Computed values

Pb3Sn2SeTe4 in #44; MACE-MPA-0 (machine-learned potential); lowest Γ-point phonon frequency excluding acoustic modes (imaginary reported as negative) -31.76 1/cm